Simulation summary

[PBEsol] 21R-SiC (space group R3m): unit cell dimension a = 3.081 angstrom, lattice constant c = 52.90 angstrom [observed: a = 3.073, c = 52.78 Å (21R)]
[LDA] tetragonal WSi2 (space group I4/mmm), Mo substituting for W, under -3.6% of biaxial strain in the (001) plane, 1 in 9: electronic DOS in a window of about ±0.4 eV centered on the Fermi energy = 0.156 states/eV per atom
[PBEsol] Zr2CN (space group P4/nmm): enthalpy of formation = -1.49 eV per atom
[PBEsol] Co3O4 (space group I41/amd), In substituting for Co (6-fold site), 1 in 12: unit cell dimension a = 5.727 angstrom, lattice constant c = 8.074 angstrom, average of the 6 shortest interatomic distances from the doping site = 2.122 angstrom, per-atom volume change ΔV/V0 = 4.138 %
[PET-OMat-S (machine-learned potential)] PbSi2 (space group P3m1), (11-20) surface plane, 6.3 Å thin film: γ_surf = 0.52 J m⁻²
[PBE+D3(BJ)] WCu2S2Se2 (space group Cmm2), free-standing 2D crystal, 2L: energy of cleavage = 0.42 J m⁻²
[PBE] Sr2ZrSnO6 (space group P4/mbm), (100) surface, 8.7 Å film: γ_surf = 1.03 J m⁻²
[LDA] Co4Ag5Sn3 (space group P3m1) (remark: doubtful: it includes the strain energy of another functional's geometry): enthalpy of formation = 0.18 eV per atom
[LDA] CuSr2O4, (001) slab, film thickness ~12 Å, plane indexed on the ordered lattice, Ba replacing the outermost Sr atoms (remark: doubtful): electronic DOS in a window of about ±0.2 eV centered on the Fermi energy = 0.605 states/eV per atom
[PBE] Zn4Sr7BaS12 (space group Pm): enthalpy of formation = -1.66 eV per atom
[LDA] ordered AlSb0.25As0.75 (space group P-42m), neutral antisite Al on the As sublattice (Al_As) (site 2 of 2), +1.5% biaxial strain in the (001) plane, 64-atom supercell (remark: doubtful: the moment doesn't fit the electron count, so bands are partly filled on this k-mesh): theoretical HOMO-LUMO gap = 0.000 eV
[PBEsol] Si4C (space group R3m), (11-20) surface plane, 5.2 Å thin film: γ_surf = 1.02 J m⁻²